Simulation summary

DFT (r2SCAN) gives a neutral Ru monovacancy (site 1 of 3) in Ir5Ru3 [Amm2] (supercell size: 32 atoms) an average nearest-neighbor outward relaxation at the defect site of -0.020 Å and a maximum host-atom displacement of 0.032 Å.
DFT-PBEsol predicts that a neutral Pt monovacancy in PtRu3 [Pm-3m] (supercell size: 32 atoms) has an average nearest-neighbor outward relaxation at the defect site of -0.039 Å and a maximum host-atom displacement of 0.039 Å.
DFT-PBEsol predicts that a neutral Si antisite on the Cr site in B20 chromium monosilicide (supercell size: 32 atoms) has an average nearest-neighbor outward relaxation at the defect site of 0.034 Å and a maximum host-atom displacement of 0.156 Å.
DFT (r2SCAN) gives a neutral P monovacancy (next to 4 Al, 1 Ga and 1 Sc) in Al2GaScP4 [P4/mmm] (32-atom supercell at +3% (001) epitaxial strain) an average nearest-neighbor outward relaxation at the defect site of 0.185 Å and a maximum host-atom displacement of 0.222 Å.
DFT-PBEsol predicts that a neutral Ta antisite on the Si site (site 1 of 2) in Ti3TaSi4 [Pmmm] (supercell size: 32 atoms) has an average nearest-neighbor outward relaxation at the defect site of 0.017 Å and a maximum host-atom displacement of 0.113 Å.
DFT-PBE gives a neutral Y monovacancy in Al2YN3 [P-3m1] (supercell size: 24 atoms) an average nearest-neighbor outward relaxation at the defect site of 0.083 Å and a maximum host-atom displacement of 0.097 Å.
DFT-PBE gives a neutral N monovacancy (next to 6 Ti) in HfTi3CN3 [P4/mmm] (supercell size: 32 atoms) an average nearest-neighbor outward relaxation at the defect site of 0.150 Å and a maximum host-atom displacement of 0.155 Å.
DFT-PBEsol gives a neutral O monovacancy (site 6 of 6) in ZnHgSeSO8 [Pm] (supercell size: 24 atoms) an average nearest-neighbor outward relaxation at the defect site of -0.213 Å and a maximum host-atom displacement of 0.499 Å.
DFT (r2SCAN) gives a neutral Cl monovacancy (3-fold site) in orthorhombic barium chloride (supercell size: 24 atoms) an average nearest-neighbor outward relaxation at the defect site of 0.010 Å and a maximum host-atom displacement of 0.044 Å.
DFT-PBEsol predicts that a neutral Mg monovacancy in Mg2SSe [P-4m2] (supercell size: 32 atoms) has an average nearest-neighbor outward relaxation at the defect site of -0.072 Å and a maximum host-atom displacement of 0.323 Å.
DFT-PBE predicts that a neutral C monovacancy in AgMo2KC2 [P-6m2] (supercell size: 24 atoms) has an average nearest-neighbor outward relaxation at the defect site of 0.128 Å and a maximum host-atom displacement of 0.129 Å.
DFT-PBE gives a neutral Ge antisite on the Si site in Mg2GeSiN4 [Pc] (supercell size: 32 atoms) an average nearest-neighbor outward relaxation at the defect site of 0.102 Å and a maximum host-atom displacement of 0.112 Å.